Computed values

Q: What does DFT (PBEsol) give for a (100) slab of tetragonal scandium manganese silicide (ScMnSi) in P4/nmm (5.6 Å film)?
A: The net spin moment is 0.6 Bohr magnetons per atom.

Task: estimate the DFT (r2SCAN) result for B_i[0] in tetragonal copper zinc germanide (Cu9Zn2Ge) in P4/mmm (48-atom cell).
Answer: largest host-atom relaxation distance 0.206 angstrom

Task: estimate the hybrid DFT (HSE06) result for an orthorhombic Mg-Y-Al compound MgYAl4(100) slab in Immm (11.2 Å film).
Answer: work function φ 4.1 eV

Task: estimate the BEEF-vdW result for tetragonal titanium telluride (Ti5Te4) in I4/m.
Answer: density of states within about 0.4 eV of the Fermi energy 0.932 states/eV per atom